{"formula": "a-In-Ga-O (cation ratio In:Ga = 1:5)", "case": "O atom (bonded to 1 In and 2 Ga; 2.88 Å from the defect) at interstitial H (charge +1; as a hydroxyl; nearest metals Ga at 2.3 Å, Ga at 2.5 Å, In at 2.5 Å, Ga at 2.6 Å and Ga at 3.0 Å)", "xc": "HSE06 on r2SCAN geometries", "remark": "such values missed their lab check; a learned potential made the glass", "quadrupole coupling C_Q of ¹⁷O [MHz]": 4.18}
{"formula": "a-Ga-Zn-O (cation ratio Ga:Zn = 1:1)", "case": "O atom (bonded to 1 Ga and 2 Zn at 1.81 to 2.00 Å), sample 6, generated by quenching, no defect introduced", "xc": "r2SCAN with semicore states", "remark": "such values missed their lab check; a learned potential made the glass", "quadrupole coupling C_Q of ¹⁷O [MHz]": -2.65}
{"formula": "a-In-Zn-O (cation ratio In:Zn = 1:3)", "case": "O atom (neighbours Zn at 1.89 Å (which has 3 O), Zn at 2.06 Å (4 O), Zn at 2.06 Å (4 O), In at 2.25 Å (5 O); 1.57 Å from the defect) at an O vacancy (charge +2; the missing O was bonded to 1 In and 3 Zn; nearest metals Zn at 2.1 Å, Zn at 2.1 Å, In at 2.5 Å, Zn at 2.8 Å and In at 3.3 Å)", "xc": "r2SCAN", "remark": "such values missed their lab check; a learned potential made the glass", "quadrupole coupling C_Q of ¹⁷O [MHz]": -1.31, "field-gradient asymmetry η": 0.51}
{"formula": "amorphous oxide with a metal composition of In:Ga:Zn = 1:3:6", "case": "O atom (bonded to 1 In and 3 Zn; 3.58 Å from the defect) at an O vacancy holding one H (charge +1; as H on metal; the missing O was bonded to 1 Ga and 3 Zn; nearest metals Ga at 1.7 Å, Zn at 2.0 Å, Zn at 2.1 Å, Zn at 2.6 Å and Zn at 3.4 Å)", "xc": "LAK on r2SCAN geometries", "remark": "such values missed their lab check; a learned potential made the glass", "quadrupole coupling C_Q of ¹⁷O [MHz]": -2.63}
{"formula": "a-In-Ga-O (cation ratio In:Ga = 2:1)", "case": "O atom (bonded to 2 In and 1 Ga; 2.94 Å from the defect) at an O vacancy holding one H (charge -1; as H on metal; the missing O was bonded to 4 In; nearest metals In at 2.0 Å, In at 2.2 Å, In at 2.4 Å, In at 2.6 Å and Ga at 3.4 Å)", "xc": "r2SCAN", "remark": "such values missed their lab check; a learned potential made the glass; it may ionize in a larger cell; metals trap two of the electrons, and in HSE06 such forms are almost never as stable as charge +1; includes a lasting rearrangement of the glass", "quadrupole coupling C_Q of ¹⁷O [MHz]": 4.20, "field-gradient asymmetry η": 0.46}
{"formula": "amorphous oxide with a metal composition of In:Ga:Zn = 2:3:1", "case": "O atom (bonded to 1 In, 1 Ga and 1 Zn at 1.94 to 2.14 Å), sample 4, generated by quenching, no defect introduced", "xc": "LAK on r2SCAN geometries", "remark": "such values missed their lab check; a learned potential made the glass", "quadrupole coupling C_Q of ¹⁷O [MHz]": 4.23}
{"formula": "amorphous oxide with a metal composition of In:Ga:Zn = 10:1:1", "case": "O atom (bonded to 3 In; to 4 In without the defect; 3.84 Å from the defect) at an O vacancy (charge +2; the missing O was bonded to 2 In and 1 Ga; nearest metals Ga at 1.3 Å, In at 2.4 Å, In at 2.5 Å, Zn at 2.9 Å and In at 3.3 Å)", "xc": "LAK on r2SCAN geometries", "remark": "such values missed their lab check; a learned potential made the glass; includes a lasting rearrangement of the glass", "quadrupole coupling C_Q of ¹⁷O [MHz]": 3.00}
{"formula": "a-In-Zn-O (cation ratio In:Zn = 1:5)", "case": "O atom (bonded to 1 In and 3 Zn; 2.95 Å from the defect) at an O vacancy holding two H (charge +2; as one H on metal and a hydroxyl; the missing O was bonded to 4 Zn; nearest metals Zn at 1.9 Å, Zn at 2.0 Å, Zn at 2.2 Å, Zn at 2.4 Å and Zn at 2.7 Å)", "xc": "HSE06 on r2SCAN geometries", "remark": "such values missed their lab check; a learned potential made the glass", "quadrupole coupling C_Q of ¹⁷O [MHz]": 3.06}
{"formula": "amorphous In-Ga-Zn oxide (In:Ga:Zn = 4:2:3)", "case": "O atom (bonded to 2 In and 1 Ga; 3.72 Å from the defect) at an O vacancy holding one H (charge -1; as H on metal; the missing O was bonded to 3 In and 1 Zn; nearest metals In at 2.0 Å, In at 2.0 Å, Zn at 2.3 Å, In at 2.7 Å and Zn at 3.2 Å)", "xc": "LAK on r2SCAN geometries", "remark": "such values missed their lab check; a learned potential made the glass; it may ionize in a larger cell; metals trap two of the electrons, and in HSE06 such forms are almost never as stable as charge +1", "quadrupole coupling C_Q of ¹⁷O [MHz]": 4.77}
{"formula": "amorphous In-Ga-Zn oxide (In:Ga:Zn = 1:1:2)", "case": "O atom (bonded to 4 Zn; 3.77 Å from the defect) at an O vacancy holding one H (charge -1; as H on metal; the missing O was bonded to 2 In and 2 Zn; nearest metals Zn at 1.9 Å, In at 2.1 Å, Zn at 2.7 Å, In at 3.0 Å and Ga at 3.2 Å)", "xc": "HSE06 on r2SCAN geometries", "remark": "such values missed their lab check; a learned potential made the glass; metals trap two of the electrons, and in HSE06 such forms are almost never as stable as charge +1", "quadrupole coupling C_Q of ¹⁷O [MHz]": -1.82}
{"formula": "amorphous In-Ga-Zn oxide (In:Ga:Zn = 4:1:1)", "case": "O atom (bonded to 4 In; 3.81 Å from the defect) at an O vacancy holding one H (charge -1; as H on metal; the missing O was bonded to 4 In; nearest metals In at 1.6 Å, In at 2.0 Å, In at 2.3 Å, In at 2.7 Å and In at 3.8 Å)", "xc": "r2SCAN", "remark": "such values missed their lab check; a learned potential made the glass; it may ionize in a larger cell; metals trap two of the electrons, and in HSE06 such forms are almost never as stable as charge +1", "quadrupole coupling C_Q of ¹⁷O [MHz]": -1.68, "field-gradient asymmetry η": 0.32}
{"formula": "a-In-Zn-O (cation ratio In:Zn = 1:2)", "case": "O atom (bonded to 2 In and 2 Zn; 2.64 Å from the defect) at interstitial H (charge -1; as H on metal; nearest metals In at 1.8 Å, Zn at 1.9 Å, Zn at 2.1 Å, In at 2.9 Å and In at 2.9 Å)", "xc": "r2SCAN", "remark": "such values missed their lab check; a learned potential made the glass; usually not the lowest form at this charge", "quadrupole coupling C_Q of ¹⁷O [MHz]": -2.92, "field-gradient asymmetry η": 0.22}
{"formula": "amorphous In-Zn oxide (In:Zn = 1:1)", "case": "O atom (bonded to 2 In and 1 Zn; 2.68 Å from the defect) at an O vacancy holding two H (charge +2; as one H on metal and a hydroxyl; the missing O was bonded to 2 In and 2 Zn; nearest metals Zn at 1.9 Å, In at 2.1 Å, Zn at 2.6 Å, In at 3.0 Å and In at 3.6 Å)", "xc": "HSE06 on r2SCAN geometries", "remark": "such values missed their lab check; a learned potential made the glass", "quadrupole coupling C_Q of ¹⁷O [MHz]": 2.60}
{"formula": "a-Ga-Zn-O (cation ratio Ga:Zn = 1:5)", "case": "O atom (bonded to 4 Zn; 3.81 Å from the defect) at an O vacancy with one H 2.3 Å away (charge -1; as H on metal; the missing O was bonded to 1 Ga and 3 Zn; the metals nearest to the vacant site are Zn at 1.3 Å, Ga at 1.5 Å, Zn at 2.0 Å, Zn at 2.4 Å and Zn at 3.5 Å)", "xc": "LAK on r2SCAN geometries", "remark": "such values missed their lab check; a learned potential made the glass; metals trap two of the electrons, and in HSE06 such forms are almost never as stable as charge +1", "quadrupole coupling C_Q of ¹⁷O [MHz]": -2.12}
{"formula": "amorphous oxide with a metal composition of In:Ga:Zn = 3:2:1", "case": "O atom (bonded to 3 In and 1 Zn; 2.85 Å from the defect) at an O vacancy holding one H (charge +1; as H on metal; the missing O was bonded to 2 In, 1 Ga and 1 Zn; nearest metals In at 2.0 Å, In at 2.1 Å, Ga at 2.7 Å, Zn at 2.9 Å and Zn at 3.0 Å)", "xc": "r2SCAN", "remark": "such values missed their lab check; a learned potential made the glass", "quadrupole coupling C_Q of ¹⁷O [MHz]": -2.88, "field-gradient asymmetry η": 0.79}
{"formula": "amorphous oxide with a metal composition of In:Ga:Zn = 1:2:1", "case": "O atom (bonded to 1 In, 1 Ga and 1 Zn; 2.70 Å from the defect) at interstitial H (charge -1; as a hydroxyl; nearest metals Ga at 2.4 Å, Ga at 2.5 Å, In at 3.1 Å, Ga at 3.3 Å and Ga at 3.3 Å)", "xc": "LAK on r2SCAN geometries", "remark": "such values missed their lab check; a learned potential made the glass; metals trap two of the electrons, and in HSE06 such forms are almost never as stable as charge +1; includes a lasting rearrangement of the glass", "quadrupole coupling C_Q of ¹⁷O [MHz]": 3.95}